Simulation summary

| Crystal | System | Theory | Remark | Highest harmonic wavenumber of H [cm-1] | Bader charge of H [e] |
|---|---|---|---|---|---|
| H at an interstitial site in a-InGaZnO₄ | H attached to both Ga (1.57 Å) and In (2.06 Å), 2.49 Å from the closest O, charge state q = -1 | DFT (r2SCAN) | a learned potential made the glass; this method's wavenumbers just missed their lab check | 1936 | -0.45 |